LC-ωPBE-D3(BJ)/SMD//B3LYP-D4 predicts that the nucleophilic cleavage by F⁻ of the Si–N bond in the Si(NH2)2F-NHSiH3 cluster model of Si3N4 in aqueous media (6 extra explicit H2O, [etchant] = 1 M, associative pathway) (remark: this method missed its lab check; the change with temperature is unreliable; probably overstates the barrier, as another protonated group would leave first; ωB97M-V's Si-N barriers are far below those from measured etch rates) has a log10 k (Eyring, per bond, k in s⁻¹, 80 °C, 1 M etchant) of 3.9.

HSE06-D3(BJ)//r²SCAN+rVV10 predicts that the reaction aniline → NHPh* + H* (by N-H scission) on hydroxylated (0001) surface of hexagonal La2O3 with 10.0 OH groups per nm² (surface cell area 1.20 nm²) (remark: r2SCAN+rVV10 missed its lab check on barriers; the slab has a lower form; the surface has many forms, and lower ones may exist) has an apparent barrier (transition state vs. separated reactants) of -0.94 eV.

ωB97X-V predicts that the gas-phase reaction RuO4 + SiH3NHSiH3 → RuO3(N(SiH3)2)(OH) (second reactant: a molecular model of an imide bridge; surface modeled: silicon nitride) (remark: a species has a lower, rearranged form) has a Hirshfeld charge on Ru in the product of 1.01 e.

PBEsol on rescaled r²SCAN geometries gives a free-standing 0.67 nm thick (110) film of W [Im-3m] (3 atomic layers, 300 K, current along [1-1-1]) (remark: not checked against measurements) a ballistic Landauer conductance per width of 12.9 G₀/nm, a Sharvin conductance per unit area of 1.49 ×10¹⁵ S/m², an area-normalized ballistic conductance relative to bulk of 1.56 and a fraction of bulk conductivity at the same constant scattering time of 1.17.